Calculated properties

polar Pca2_1 Hf0.5Zr0.5O2(111) slab between the (0001) faces of two ruthenium electrodes shorted together, 6 cation planes thick, ordered alloy, hcp Ru strained to fit the film, abrupt single-domain model, polarization counted from cubic fluorite, polarized from bottom to top, with one added H atom just under cation plane 6 from the bottom (by its place in the cubic fluorite), one per 45 Å², neutral cell | r2SCAN+rVV10 (remark: not checked against measurements) | formation energy of the added H (relative to H2 at 0 K, uncorrected) 0.53 eV | electrons transferred from defect to bottom-electrode atoms (Bader) 0.04 | Bader electron transfer from the defect to the top electrode atoms 0.28 | Bader charge of the added H 0.60 e
Nb3S4 [P63/m], r2SCAN structure | HSE06 hybrid DFT | average Fermi velocity 3.72 ×10⁵ m/s
N DB with two Si back bonds near the Si4O5N2/(001) Si interface, 4.6 Å into the amorphous Si4O5N2 from interface 2, total charge 0, reaction: N• + H2 → N-H + H | HSE06 + transition-state theory with a kT/h prefactor (remark: one path at one site in one model; not checked against measurements) | base-10 logarithm of the reverse rate constant (s⁻¹) including zero-point energy at 125 °C 3.4 | base-10 logarithm of the reverse rate constant (s⁻¹) including zero-point energy at 400 °C 7.5
gas-phase reaction GaMe2(acac) → GaMe2 + acac, acac: acetylacetonato | a collision-limit estimate on ωB97M-V//PBE0-D3(BJ) (remark: not checked against measurements) | log10 k_∞ (s⁻¹), upper bound, 200 °C -29.2 | log10 k_∞ (s⁻¹), upper bound, 300 °C -20.5 | log10 k_∞ (s⁻¹), upper bound, 400 °C -14.4